Computed values

Q: What does PBEsol give for an As-for-Ge substitution (AsGe) in Ti2SiGe (P-6m2, hexagonal) (25% As) (remark: doubtful: the average over energy may be far from the value at the Fermi level itself, and can even change the other way)?
A: The density of states within about 0.4 eV of the Fermi level is 0.627 states/eV per atom.

Q: What does r2SCAN give for a neutral Zr-on-Ti antisite defect (ZrTi) (site 2 of 3) in zirconium titanium silicide ZrTi3Si4 (Pm, monoclinic) (32-atom cell)?
A: The density of states within about 0.4 eV of the Fermi level is 0.352 states/eV per atom.

Q: What does MS2 give for the titanium zirconium nitride TiZrN2 (R-3m, rhombohedral)?
A: The density of states within about 0.4 eV of the Fermi level is 0.400 states/eV per atom.

Task: estimate the r2SCAN result for PbSiCSn (Cm, monoclinic) (remark: doubtful).
Answer: density of states within about 0.4 eV of the Fermi level 0.279 states/eV per atom